At the PBE level, HgNaAsS3 (Cc, #9) (remark: doubtful) shows a hole eff. mass (directional harmonic avg.) of 1.794 m_e.
According to rev-vdW-DF2, SnPbS3 (R3m, #160) has a N(E) within ~0.2 eV of EF of 0.156 states/eV per atom.
At the PET-OMat-S (machine-learned potential) level, CuMnTe2 (P4/mmm, #123) shows a bulk modulus B0 of 55 GPa.
According to PET-MAD-S 1.6 (machine-learned potential), ordered IrAl0.25Ga0.75 (Im-3m, #229) has a mean atomic volume of 13.7 Å3/atom.
At the GFN1-xTB (tight binding) level, Bi3SbTe6 (Pm, #6) (+2.4% strain along [100], no Poisson relaxation) shows an E_strain of 4.132 meV per atom and an axial stress under uniaxial loading (tensile positive) of 1.661 GPa.
According to PW91, Pb2SrSi2 (P-3m1, #164) has a formation energy of -0.03 eV per atom.
At the LDA level, V2Si (P63/mmc, #194) (remark: doubtful: it includes the strain energy of another functional's geometry) shows a formation energy of -0.40 eV per atom.
According to Stillinger-Weber (force field), a freestanding sheet of WS2 (in-plane εxx = εyy = +2%) has an E_strain of 10.52 meV per atom and an average in-plane stress (tensile positive) of 2.849 N/m.
At the PET-OMat-S (machine-learned potential) level, W2Ta3C5 (C2/m, #12) ((001) in-plane biaxial strain of -3%) shows a mean atomic volume of 10.6 Å3/atom.
At the PBEsol level, AlCuCo (I4mm, #107) (lattice parameters set to CoAgAl values) shows a Fermi-surface average of vF of 3.251 10⁵ m/s, a direction-averaged ωp of 4.059 eV, an ab-plane unscreened plasma frequency of 4.025 eV, an unscreened plasma frequency along c of 4.126 eV, a (ρλ)_avg over directions of 12.42 10⁻¹⁶ Ω m² and a product of resistivity and electron mean free path in the ab plane of 12.03 10⁻¹⁶ Ω m².
At the rSCAN level, Mg6As3Bi (R-3m, #166) ((0001) in-plane biaxial strain of -0.75%) shows a N(E) within ~0.2 eV of EF of 0.045 states/eV per atom.
According to r²SCAN, Pd3Ti3GeSi2 (P-62m, #189) ((0001) in-plane biaxial strain of -1.2%) has an εzz (z normal to the (0001) plane) of 1.299 %.